Crystal, Symmetry, Method, Remark, Result
monoclinic intermetallic SrPd2Bi2(100), P21/m, r²SCAN, "on (100), S next to Sr, H to Pd", dissociation barrier of adsorbed H2S (r2SCAN) 0.04 eV
orthorhombic intermetallic SmPdGa(101), Pnma, r²SCAN, "on (101), S nearest to Pd and Sm, H to Pd", dissociation barrier of adsorbed H2S (r2SCAN) 0.17 eV; r2SCAN saddle-point energy for H2S dissociation -0.602 eV